{"compound": "Ru(Me-amd)2(CO)2 adsorbed on Ru(0001) precovered with 4.4 C2H5 per nm²", "system": "1.59 nm² cell, Me-amd: N,N'-dimethylacetamidinate", "method": "rev-vdW-DF2", "remark": "the layer rearranges into a higher form than its reference, and a lower one may exist; the search may have missed a lower arrangement of the layer", "C–C bond length in the adsorbate [Å]": 1.50, "longest Ru-C bond length in the adsorbate [Å]": 2.04, "C-O bond length of the adsorbed species [Å]": 1.27}
{"compound": "Co(CH3N(CH2)CH2CH2N(CH3)CH3)Cl2 adsorbed on Co/Si-terminated CoSi2(110)", "method": "rev-vdW-DF2", "remark": "some starts fell apart, so it may be short-lived", "C–C bond length in the adsorbate [Å]": 1.53, "Co-N bond length of the adsorbed species [Å]": 2.30, "longest Co-Cl bond length in the adsorbate [Å]": 2.25}